Within r2SCAN+rVV10, an unsupported 6-cation-layer slab model of the (111) surface of cubic fluorite CeO2 (Fm-3m) ((1×2) slab cell, clean, 2 La-for-Ce substitution and 1 V_O per 102 Å² surface unit cell, dopants in the surface cation plane) (remark: not checked against measurements) is found to have a mean effective co-ordination number of lanthanum of 6.85, an average La bond length of 2.470 Å, a mean La Bader charge of 2.17 e, a minimum La–La separation of 7.65 Å, a shortest La–V_O distance of 4.51 Å and a mean change in the vectors of bonds distant from the dopant sites of 0.00 Å.